{"formula": "bare Si(100), with buckled dimers (p(2×2))", "case": "surface Si atom (bonded to 3 Si, and to N of the adsorbate; 1.5 Å below the adsorbate-free surface's top heavy atom) beside reacted NF3 (split into N (on Si) and 3 × F (on Si)), coverage 0.85 per nm²", "xc": "r2SCAN+rVV10", "remark": "other products may be lower", "smallest bond length d(Si–Si) [Å]": 2.31, "longest Si–Si bond [Å]": 2.47, "silicon–nitrogen bond distance to the adsorbate [Å]": 1.79}